First-principles data

gas-phase dissociative electron attachment e⁻ + In(C5Me5)Me2 → In(C5Me5)Me⁻ (rearranged) + CH3 | ωB97M-V//ωB97X-D3(BJ) (remark: not checked against measurements; a structure keeps a stray imaginary mode) | E$_{th}$ (thermochemical, 0 K) 0.82 eV
isolated neutral O–Te atom pair, lowest state found, referenced to the free atoms | scalar-relativistic CCSD(T) (remark: not checked against measurements) | V(r = 1.1 Å) 39.90 eV | V(r = 1.2 Å) 21.38 eV | V(r = 1.3 Å) 10.02 eV | V(r = 1.4 Å) 3.255 eV | V(r = 1.5 Å) -0.624 eV | V(r = 1.6 Å) -2.709 eV
YAl3N4 (Cm), B on N's site, an ordered alloy, on the 2a site with 2 Al + 2 Y neighbours at a mean 1.99 Å, with the pure elements as reservoirs | HSE06 (remark: an unsure finite-size correction; not checked against measurements) | formation energy in the +5 charge state with the Fermi level at the valence band maximum -2.94 eV
H interstitial in 1:1:4 (In:Ga:Zn) amorphous In-Ga-Zn oxide, S3 (156-atom structural model) | HSE06 + transition-state theory with r2SCAN prefactors (remark: a learned potential made the glass; the activation energy is too high, to judge by measurements) | log10 of the defect diffusivity in cm²/s, charge +1, 100 °C -16.2 | log10 of the defect diffusivity in cm²/s, charge +1, 200 °C -13.2 | log10 of the defect diffusivity in cm²/s, charge +1, 300 °C -11.2 | log10 of the defect diffusivity in cm²/s, charge +1, 400 °C -9.9
niobium-doped R3m InGaZnO$_4$ with a dopant concentration of 1.4×10²¹ cm⁻³ (11.1% of the gallium sites), Ga and Zn on separate crystal planes, periodically arranged neutral dopants, cell fixed to the undoped r2SCAN one, site point group m, spin-orbit interaction omitted | LAK on r2SCAN geometries (remark: the same calculation in HSE06 missed its lab check; another form is close in energy, and other methods may prefer it) | free-carrier optical mass for light polarised along c (rigid-band host, equal electron concentration) 0.518 m₀ | optical effective mass perpendicular to the c axis (undoped host, rigid bands, same electron concentration) 0.444 m₀
aqueous-phase attack of the HF$_2$⁻ ion that cleaves the Si–N bond of SiF$_3$-NH$_2$ (a cluster representing silicon nitride), 3 additional explicit H₂O, etchant at 1 mol L⁻¹, alternative pathway (associative) rather than the lowest found | LC-ωPBE-D3(BJ)/SMD//B3LYP-D4 (remark: this method missed its lab check; rough, as a constrained structure stands in for a saddle; ωB97M-V's Si-N barriers are far below those from measured etch rates) | Gibbs free energy barrier at 25 °C (largest rise from the reactants or any preceding minimum) 65.8 kJ/mol
monoclinic P21/c HfO$_2$ with 3.12% cation-site Mg doping and 1.56% of O sites vacant for charge compensation, 0% biaxial strain relative to the polar phase's (001) plane, lowest-energy orientation for this phase, one Hf$_{31}$MgO$_{63}$ SQS cell | r2SCAN+rVV10 | average Bader charge per Mg atom 1.76 e | average Bader charge per Hf atom 2.72 e | average Bader charge per O atom -1.36 e
a-In-Zn-O (cation ratio In:Zn = 1:3), O atom (neighbours Zn at 1.93 Å (which has 4 O), Zn at 2.02 Å (4 O), Zn at 2.04 Å (4 O), Zn at 2.20 Å (4 O); H at 2.30 Å; 2.3 Å from the defect) with the most spin in its sphere at an O vacancy holding two H (charge +1; as two H on metals; the missing O was bonded to 4 Zn; nearest metals Zn at 1.7 Å, Zn at 2.0 Å, Zn at 2.5 Å, Zn at 3.2 Å and Zn at 3.5 Å) | HSE06 on r2SCAN geometries (remark: a learned potential made the glass; the structure isn't a minimum in HSE06; this form is never the stable one in HSE06) | atomic s spin population ρ$_s$ in the PAW sphere 0.006 electrons | p spin population ρ$_p$ inside the atom's PAW sphere 0.254 electrons